Computed values

Q: What does r2SCAN+rVV10 give for NaOH·2H2O [Amm2]?
A: The phonon frequency with the largest IR intensity is 2685 1/cm, the IR intensity of the strongest mode is 5594 km/mol per formula unit, the summed intensity of all IR-active modes per unit volume is 157.32 km/mol per Å³, the strongest IR peak intensity normalized to the sum of all IR intensities is 51 % and the highest Γ-point phonon frequency without LO–TO splitting is 3764 1/cm.